Calculated properties

formula	space group	system	method	remark	mean electron effective mass [m_e]
HfSiC₂	No. 160	-	DFT (PBEsol)	doubtful	0.44
ordered Mg₀.₅Hg₀.₅ClBr	No. 8	-	PBE+D3(BJ)	-	0.42
ordered Ga₀.₅Al₀.₅P₀.₃₇₅As₀.₆₂₅	No. 6	uniaxial strain ∥ [010]: +1.6%	r2SCAN meta-GGA	-	0.20
SrPbTi₂O₆	No. 123	-1% biaxial strain parallel to (001)	DFT (PBEsol)	doubtful	0.61